Simulation summary

Al5CuNi2Ti2(100) surface (space group P4/mbm) (13.0-Å-thick slab) was studied in r²SCAN, where its E_vac − EF equals 4.40 eV. Be substituting for Ga in beta-GaSe (space group P63/mmc) (6.25% Be) was studied in HLE17 (remark: doubtful), where its total spin magnetic moment of the cell equals 0.463 μ_B and its max. atomic spin moment ms equals 0.038 μ_B. Within N12, a Bi dopant on a Sb site (Bi_Sb) in Sc6SbS4 (space group P21/m) (substitution level 1/4) (remark: doubtful: it includes the strain energy of another functional's geometry) is found to have an energy of substitution of 0.74 eV. hexagonal close-packed aluminum(10-11) surface (6.5-Å-thick slab) was studied in BLYP, where its E_vac − EF equals 3.49 eV. Experiment gives Al (Fm-3m) a work function of 4.2 eV (approximate). antiperovskite SnSr3O was studied in HSE, where its calculated energy of the lowest unoccupied state relative to the highest occupied state equals 0.179 eV. A neutral P-on-Al antisite in Ga2AlBP4 (space group P3m1) (32-atom cell, from the pure elements) was studied in r²SCAN (remark: doubtful), where its formation energy equals 2.94 eV. Within r²SCAN, a Mg dopant on an Au site (Mg_Au) in Zn2Au2Ba3As4 (space group P-3m1) (substitution level 1/6) is found to have an energy of substitution of 0.73 eV. CuSrO4 (space group P-1) was studied in HSE, where its theoretical density equals 4.514 g/cm^3, its average nearest-neighbor distance equals 1.739 Å, its lattice parameter a equals 4.530 Å, its lattice parameter b equals 5.705 Å, its cell parameter along the c axis equals 6.265 Å and its mean Sr–neighbor distance (6 nearest neighbors) equals 2.558 Å. Within OFR2, TiZr2S3Se3 (space group Cm) (remark: doubtful: the gap is so narrow that the bands may be inverted) is found to have a directional harmonic mean hole mass ⟨1/mh*⟩⁻¹ of 0.259 m_e. The neutral Pb vacancy (V_Pb) (site 4 of 7) in Pb7S5SeTe (space group Cm) (42-atom host supercell, chemical potentials taken from the elemental phases) was studied in HSE (remark: doubtful: it includes the strain energy of another functional's geometry), where its formation energy equals 2.58 eV. Within HSE06+D3, TaNaOCl4 (space group C2/m) is found to have an average layer spacing d_avg of 6.168 Å. A vanadium dopant on a Ta site (next to 12 Co) in Co8RhTa3 (space group P2/m) (substitution level 1/6) was studied in HISS, where its electronic DOS in a window of about ±0.4 eV centered on the Fermi energy equals 0.329 states/eV per atom. Within r²SCAN, a Ni dopant on a Cu site (Ni_Cu) in CuTi2H2 (space group I4/mmm) (substitution level 1/5) (remark: doubtful) is found to have a lattice parameter a of 3.010 Å and a cell parameter along the c axis of 10.93 Å. Within SCAN+rVV10, a Bi dopant on a vanadium site (Bi_V) (next to 6 S) in VMoS3Se (space group P3m1) (substitution level 1/6) is found to have an electronic DOS in a window of about ±0.4 eV centered on the Fermi energy of 0.154 states/eV per atom, a spin polarisation of the electronic states near the Fermi level of 25.63 %, a total spin magnetic moment of the cell of 4.088 μ_B and a max. atomic spin moment ms of 1.116 μ_B. In2Cu2MgS5(010) surface (space group Cm) (3.9-Å-thick slab) was studied in PET-MAD-S 1.6 (machine-learned potential), where its γ_surf equals 0.46 J/m^2. Within GGA-PBEsol, Pt3MnSr2Si4 (space group P-4m2) is found to have an electronic DOS in a window of about ±0.4 eV centered on the Fermi energy of 0.548 states/eV per atom, a spin polarisation of the electronic states near the Fermi level of -6.43 %, a G_VRH of 42.32 GPa, an isotropic Young's modulus in the Voigt–Reuss–Hill (VRH) scheme of 111.0 GPa, an elastic tensor component C11 of 153.2 GPa and an elastic tensor component C12 of 35.70 GPa. A Mo dopant on a Ta site (Mo_Ta) in NbTaK2O6 (space group Cm) (substitution level 1/4) was studied in r2SCAN+D3(BJ)-ATM (remark: doubtful: the moment doesn't fit the electron count, so bands are partly filled on this k-mesh), where its total spin magnetic moment of the cell equals 0.556 μ_B and its max. atomic spin moment ms equals 0.219 μ_B. SnNa2I3Cl (space group Amm2) was studied in r²SCAN, where its formation energy per atom equals -1.31 eV per atom. Within HSE, CoSr3C3P2N (space group Pm) is found to have an average volume per atom of 21.0 Å³ per atom. A Se dopant on a W site (Se_W) in triclinic copper tungstate (substitution level 1/4) was studied in GGA-PBEsol (remark: not the ground state; doubtful: the pseudopotential, basis or grid may have caused an error), where its calculated max. energy gap near EF equals 0.723 eV and its calculated energy of the lowest unoccupied state relative to the highest occupied state equals 0.723 eV. Measurements on undoped CuWO4 (P-1) find a band gap of 2.25 eV. Within rVV10, an atomically thin sheet of VZrHfS6 (space group P312) (2-layer) is found to have an electronic DOS in a window of about ±0.2 eV centered on the Fermi energy of 0.526 states/eV per atom, a spin polarisation of the electronic states near the Fermi level of 99.83 % and a max. atomic spin moment ms of 1.042 μ_B. Within GGA-PBEsol, Al2Co3Mn(101) surface (space group P4/mmm) (8.0-Å-thick slab) is found to have an electronic DOS in a window of about ±0.2 eV centered on the Fermi energy of 0.716 states/eV per atom, a spin polarisation of the electronic states near the Fermi level of 12.04 % and a max. atomic spin moment ms of 3.030 μ_B. Ta2Zr2Mg5 (space group Immm) was studied in HSE, where its compression modulus equals 67 GPa. Within HSE, Pb2MnZr6 (space group P-62m) is found to have an electronic DOS in a window of about ±0.4 eV centered on the Fermi energy of 0.735 states/eV per atom and a maximum zone-centre phonon frequency ω_max of the modelled cell of 202.8 1/cm. A Ni dopant on a Ge site (Ni_Ge) in CuAl2-type iron digermanide (substitution level 1/16) was studied in r²SCAN, where its electronic DOS in a window of about ±0.4 eV centered on the Fermi energy equals 0.448 states/eV per atom, its spin polarisation of the electronic states near the Fermi level equals -18.23 %, its total spin magnetic moment of the cell equals 13.64 μ_B and its max. atomic spin moment ms equals 2.009 μ_B. Within GGA-PBEsol, a slab model of the (100) surface of platinum silicide (approx. thickness 8 Å, Ge instead of the outermost Si) is found to have an E_vac − EF of 4.86 eV. The neutral N vacancy (V_N) (next to 1 Hf and 5 Ti) in ordered Hf0.5Ti2.5N2 (space group P-1) (30-atom host supercell, chemical potentials taken from the elemental phases) was studied in HSE (remark: doubtful: it includes the strain energy of another functional's geometry), where its formation energy equals 4.10 eV. Within r²SCAN, an Al dopant on a Zn site (Al_Zn) (site 1 of 4) in Zn7BeTe8 (space group Amm2) (substitution level 1/14) is found to have an energy of substitution of 1.55 eV. Neutral antisite Cl on the S sublattice (Cl_S) in Gd2SCl4 (space group C2/c) (28-atom host supercell, chemical potentials taken from the elemental phases) was studied in PET-OMat-S (machine-learned potential), where its formation energy equals -0.65 eV. Zn2Pt3 (space group P4/mmm) was studied in HSE, where its electronic DOS in a window of about ±0.2 eV centered on the Fermi energy equals 0.297 states/eV per atom. BaCaLa2Rh (space group P2/m) was studied in r2SCAN+D3(BJ)-ATM, where its electronic DOS in a window of about ±0.4 eV centered on the Fermi energy equals 0.968 states/eV per atom. Within HSE06+D3(BJ), Hf2S2SeTe (space group P1) is found to have an electronic DOS in a window of about ±0.4 eV centered on the Fermi energy of 0.106 states/eV per atom.